formula & symmetry & system & theory & remark & result \\
\hline
HfTi$_2$CN$_2$ & P$\bar{3}$m1, No. 164 & - & LDA & doubtful: it includes the strain energy of another functional's geometry & energy of formation -1.76 eV per atom \\
Mo3B2 & P4/mbm & Ge substituting for Mo (6-fold site), 16.7% Ge & r2SCAN & - & lattice constant a 6.015 Å; lattice constant c 3.190 Å; mean distance from the doped site to its 6 nearest neighbours 2.438 Å; change in volume per atom 0.709 % \\
Ag$_4$Cu intermetallic & - & (001)-oriented film, about 9 Å thick ({111} on the underlying cubic axes), with Zn for the outermost Ag & PBEsol & - & mean distance to the nearest neighbour 2.610 Å; height between the outermost atoms 6.751 Å; distance from a replaced site to the nearest atom of the rest of the film 2.545 Å \\
CsCl-type AlRu & - & Mg$_\text{Ru}$ center, 1 in 32 & r2SCAN & - & lattice constant a 2.989 Å; mean distance from the doped site to its 8 nearest neighbours 2.717 Å; change in volume per atom 0.669 % \\
AlGaSeS & P$\bar{3}$m1, No. 164 & - & HSE06+D3 & doubtful: the cells may differ in a second way, such as a distortion that only some of them made, so their differences needn't come from the stated change & calculated band gap 2.07 eV \\
SrMg$_3$Ag$_2$ intermetallic & P6/mmm, No. 191 & neutral N$_\text{i}$ center, 36-atom cell & LDA & - & density of states within about 0.4 eV of the Fermi level 0.465 states/eV per atom \\
Ga$_3$InTe$_2$Se$_2$ & P3m1, No. 156 & neutral Ga$_\text{Te}$ center (site 1 of 4), 48-atom cell, from the pure elements & rVV10 & - & defect formation energy 1.88 eV \\
tantalum vanadium nitride (TaV$_5$N$_{10}$) & Cm, No. 8 & - & MACE-MPA-0 (machine-learned potential) & - & volume 11.0 Å³ per atom \\
Pb5Se2Te3 & I4/mmm & (100) surface, 8.9 Å film & HSE12 & - & ionization potential 5.07 eV \\
fcc Fe & Fm-3m & Pt substituting for Fe, 1 in 27 & HSE06 & doubtful: it includes the strain energy of another functional's geometry & substitution energy -1.25 eV \\
gold gallium telluride (AuGaTe$_2$) & P1, No. 1 & Si$_\text{Ga}$ center (next to 1 Au and 4 Te), 1 in 8 & rVV10 & - & substitution energy 1.02 eV \\
GaHgTeI & P3m1, No. 156 & atomically thin sheet, 1 layer & r²SCAN+rVV10 & doubtful & ionization potential 5.72 eV \\